First-principles data

* Os2SbAsTe2 in P21: DFT (r2SCAN) calculated band gap 1.26 eV
* Cs₂TaS₃ in #12: r²SCAN+rVV10 calculated band gap 0.96 eV